DFT results

* t-Hf0.5Zr0.5O2 (100) slab in vacuum (P42/nmc, 8 cation layers), indexed on a 3.6 × 3.6 × 5.2 Å cell, Hf and Zr in alternate planes, with 1 H2O taken up on each face per 37 Å² cell: r2SCAN+rVV10 (remark: not checked against measurements; it may have no barrier to the lower form; sensitive to the arrangement of H; only metastable) average bond distance in metal layer 1 counting from the face with the higher vacuum energy 2.082 Å, average bond distance in metal layer 2 counting from the face with the higher vacuum energy 2.125 Å, average bond distance in metal layer 3 counting from the face with the higher vacuum energy 2.178 Å, average bond distance in metal layer 4 counting from the face with the higher vacuum energy 2.158 Å, average bond distance in metal layer 5 counting from the face with the higher vacuum energy 2.166 Å, average bond distance in metal layer 6 counting from the face with the higher vacuum energy 2.148 Å
* m-ZrO2 (-111) slab in vacuum (P21/c, 5 cation layers), at +1.5% biaxial strain, bare: r2SCAN+rVV10 (remark: not checked against measurements) ⟨d_bond⟩ in cation layer 1 from the surface (both faces averaged) 2.133 Å, ⟨d_bond⟩ in cation layer 2 from the surface (both faces averaged) 2.152 Å, ⟨d_bond⟩ in cation layer 3 from the surface (both faces averaged) 2.151 Å
* freestanding HfO2 membrane with (100) faces and 6 cation layers, derived from the antipolar orthorhombic Pbca polymorph, indexed on a 10.0 × 5.2 × 5.0 Å cell, with 1 × (O replaced by 2 F) on each face per 26 Å² cell: r2SCAN+rVV10 (remark: not checked against measurements) ⟨d_bond⟩ in cation layer 1 from the surface (both faces averaged) 2.071 Å, ⟨d_bond⟩ in cation layer 2 from the surface (both faces averaged) 2.131 Å, ⟨d_bond⟩ in cation layer 3 from the surface (both faces averaged) 2.134 Å
* free-standing α-PbO2-type (Pbcn) GeO2(110) slab with 3 cation layers, indexed on a 4.3 × 5.3 × 4.8 Å cell, bare: r2SCAN+rVV10 (remark: not checked against measurements) ⟨d_bond⟩ in cation layer 1 from the surface (both faces averaged) 1.868 Å, ⟨d_bond⟩ in cation layer 2 from the surface (both faces averaged) 1.885 Å
* freestanding (110)-oriented cubic fluorite CeO2 (Fm-3m) film 4 cation layers thick, bare: r2SCAN+rVV10 (remark: not checked against measurements) ⟨d_bond⟩ in cation layer 1 from the surface (both faces averaged) 2.270 Å, ⟨d_bond⟩ in cation layer 2 from the surface (both faces averaged) 2.345 Å
* isolated slab of 6 cation layers cleaved from bulk brookite TiO2 parallel to (100), indexed on a 9.2 × 5.4 × 5.1 Å cell, with 3 HF taken up on each face per 28 Å² cell: r2SCAN+rVV10 (remark: not checked against measurements) ⟨d_bond⟩ in cation layer 1 from the surface (both faces averaged) 1.903 Å, ⟨d_bond⟩ in cation layer 2 from the surface (both faces averaged) 1.943 Å, ⟨d_bond⟩ in cation layer 3 from the surface (both faces averaged) 1.943 Å
* free-standing (0001) film of 4 cation layers cut from hexagonal (P-3m1) La2O3, indexed on a 3.9 × 3.9 × 6.1 Å cell, in-plane lattice relaxed, with areas as cut, bare: r2SCAN+rVV10 (remark: not checked against measurements) ⟨d_bond⟩ in cation layer 1 from the surface (both faces averaged) 2.407 Å, ⟨d_bond⟩ in cation layer 2 from the surface (both faces averaged) 2.430 Å
* freestanding Al2O3 thin film with (100) surfaces and 6 cation layers derived from the bulk θ structure (C2/m), indexed on a 11.8 × 2.9 × 5.6 Å cell, 2×1 cell, with 2 NH3 taken up on each face per 33 Å² cell: r2SCAN+rVV10 (remark: not checked against measurements) ⟨d_bond⟩ in cation layer 1 from the surface (both faces averaged) 1.857 Å, ⟨d_bond⟩ in cation layer 2 from the surface (both faces averaged) 1.849 Å, ⟨d_bond⟩ in cation layer 3 from the surface (both faces averaged) 1.851 Å